Compound; Symmetry; Functional; Formation energy [eV per atom]; measured
Hf4S8Sn3Te3; P3; r²SCAN+rVV10; -1.24; -
BiCuF6; P-1; r2SCAN; -2.09; -
CsHO3P; P-1; r²SCAN+rVV10; -2.03; -
AuHgNaO2; Cc; r2SCAN; -0.63; -
Co3LiNiO8; R-3m; r2SCAN; -1.23; -
In2LaRh; Cmcm; PBEsol; -0.67; -
ordered K0.5Na1.5O; R-3m; r²SCAN+rVV10; -1.28; -
TcTi3; Fm-3m; r2SCAN; -0.24; -
KCr2F6; P4mm; r²SCAN+U; -2.95; -
Co3Ni2Rh; C2/m; r²SCAN+rVV10; 0.01; -
B3FeTa3; Cmcm; r2SCAN; -0.72; -
2H-molybdenum(IV) sulfide; -; r²SCAN+rVV10; -0.99; formation enthalpy -275.4 kJ/mol (298 K)
HfSe3 (hafnium triselenide); P2_1/m; r²SCAN+rVV10; -1.17; -
CoH6KSr; F-43m; PBE; -0.38; -
Cl6MnNa2; P4_2/mnm; PBE; -1.29; -
SrCaMn2P4; Amm2; r2SCAN; -0.97; -